| Compound | Space group | Case | Method | Result |
|---|---|---|---|---|
| NbCu2Zn | No. 123 | - | r2SCAN meta-GGA | C_abs/V of a small sphere in water (400–700 nm) 18 μm²/μm³; C_abs/V of a small sphere in water (700–1350 nm) 4.1 μm²/μm³ |
| RbTlHfS3 | P21/m | - | HSE06 hybrid DFT | theoretical direct band gap 2.06 eV; bandgap calculated with spin–orbit coupling (SOC) 2.00 eV; theoretical lowest direct bandgap including spin-orbit interaction 2.05 eV |
| Sc2HfNi4Ge4 | No. 71 | - | r2SCAN meta-GGA | shear elastic modulus 88.0 GPa; Young's modulus (Y) 221 GPa; lateral contraction ratio ν 0.25; density ρ 8.10 g/cm³; bulk modulus of elasticity 150 GPa; universal anisotropy index A^U 0.07 |
| FrNiO2 | No. 12 | - | r²SCAN+U shifted to the HSE06 gap | b-axis refractive index at 589 nm 1.67; refractive index at 589 nm for light polarized at 18° to a 1.99; 589 nm refractive index for polarization 20° off the c-axis 2.36 |
| RbNaFeCl4 | No. 4 | - | HSE06 hybrid DFT | largest unsigned sphere-projected magnetic moment among iron sites 3.49 μB |
| Nb2Mo | I4/mmm | - | r2SCAN meta-GGA | elastic modulus c11 353 GPa; elastic modulus c12 135 GPa; elastic modulus c13 137 GPa; elastic modulus c33 310 GPa; elastic modulus c44 32.4 GPa; elastic modulus c66 38.5 GPa |
| NaPbVCl6 | No. 149 | - | r²SCAN+U+rVV10 | V/N 25.6 Å3/atom |
| Np2Zr2O5Se2 | No. 139 | - | r2SCAN meta-GGA | net magnetization 0.73 μB/atom |
| MgV2O4 | No. 88 | - | GW (G0W0@r²SCAN) | theoretical direct band gap 1.40 eV; bandgap calculated with spin–orbit coupling (SOC) 1.37 eV; quasiparticle renormalization factor Z at the VBM 0.61; quasiparticle weight at the conduction band minimum 0.61 |
| BaPdBi | No. 194 | - | r²SCAN+rVV10 | absolute value of eQV_zz/h at the palladium nucleus 43.9 MHz; frequency of the uppermost Pd NQR line 13.2 MHz; principal EFG component Vzz at the Bi site -42.2 ×10²¹ V/m²; Bi-site field-gradient asymmetry parameter 0.00; absolute value of eQV_zz/h at the bismuth nucleus 430 MHz; frequency of the uppermost Bi NQR line 71.7 MHz |
| RbNaLaBr5 | No. 15 | - | r²SCAN+rVV10 | V/N 38.3 Å3/atom |
| ZrMn2 | P63/mmc | - | r²SCAN+SOC | magnetocrystalline anisotropy K 0.62 MJ/m³; anisotropy energy E_ani 0.097 meV per magnetic atom |
| TiNi2Cu | I4/mmm | - | r2SCAN meta-GGA | reflectance at a wavelength of 450 nm 57 %; reflectance at a wavelength of 550 nm 57 %; reflectance at a wavelength of 633 nm 58 %; reflectance at a wavelength of 650 nm 58 % |
| YNiGa2Al4 | No. 123 | - | r2SCAN meta-GGA | interband ε2 at 3 eV 21; interband ε2 at 5 eV 8.9 |
| Mg6AlSn | No. 123 | 119Sn Mössbauer spectroscopy | r2SCAN meta-GGA | Sn isomer shift relative to CaSnO3 or SnO2 2.07 mm/s; ΔEQ(Sn) -0.26 mm/s; principal EFG component Vzz at the Sn site 3.13 ×10²¹ V/m²; Sn-site field-gradient asymmetry parameter 0.00 |
| TiMnPt2Ga2 | No. 164 | - | r2SCAN meta-GGA | interband ε2 at 0.5 eV 53; interband ε2 at 0.75 eV 37; interband ε2 at 1 eV 37; interband ε2 at 1.25 eV 25; interband ε2 at 1.5 eV 17; interband ε2 at 2 eV 17 |
| SrNiSb | No. 187 | - | r²SCAN+rVV10 | plasma frequency ωp 4.16 eV; rms band velocity at the Fermi level 4.94 ×10⁵ m/s; bulk resistivity × electron mean free path 15.6 ×10⁻¹⁶ Ω m²; lowest plasma frequency ωp 1.90 eV; ωp,max 4.91 eV; ρλ product along the best axis 12.0 ×10⁻¹⁶ Ω m² |
| V3W3B4 | No. 38 | - | r2SCAN meta-GGA | interband ε2 at 3 eV 16; interband ε2 at 5 eV 13 |
| La4Ir2Sn | No. 63 | - | r2SCAN meta-GGA | La 5d contribution to N(EF) in states per eV per La atom 0.80; La 4f contribution to N(EF) in states per eV per La atom 0.071; Ir 5d contribution to N(EF) in states per eV per Ir atom 0.11; Sn 5s contribution to N(EF) in states per eV per Sn atom 0.018; Sn 5p contribution to N(EF) in states per eV per Sn atom 0.49 |
| Ti2CrAg | No. 123 | - | r2SCAN meta-GGA | elastic modulus c11 213 GPa; elastic modulus c12 47.9 GPa; elastic modulus c13 94.2 GPa; elastic modulus c33 115 GPa; elastic modulus c44 72.8 GPa; elastic modulus c66 34.2 GPa |
| AgPtPS2 | No. 36 | - | r2SCAN meta-GGA | V/N 18.4 Å3/atom |
| BaLa3Ru | No. 38 | - | r2SCAN meta-GGA | electron occupation of the 5p subshell per barium atom 5.9; occupied Ba 5p band centre relative to EF -14.35 eV; electron occupation of the 5d subshell per lanthanum atom 2.2; occupied La 5d band centre relative to EF -1.43 eV; electron occupation of the 4f subshell per lanthanum atom 0.2; occupied La 4f band centre relative to EF -1.75 eV |
| BaEu(OH)2Cl2 | No. 156 | - | r2SCAN meta-GGA | electron effective mass m* 0.44 mₑ |
| Nb3W2Mo | Cmmm | - | r2SCAN meta-GGA | heat of formation -0.07 eV per atom |